Crystal	System	Method	Remark	Fermi level, counted upwards from the conduction band minimum, at which the ion takes two electrons and parts into a neutral O vacancy and a distant ion (charge +1) [eV]
chlorine substituting for oxygen in amorphous InGaZnO$_{4}$ generated with a cooling rate of 270 K/ps	at the oxygen site bound to gallium at 1.90 and 2.04 Å and to indium at 2.12 and 2.30 Å prior to defect formation	HISS	a learned potential made the glass; not checked against measurements; one site in one model; includes a lasting rearrangement of the glass	0.10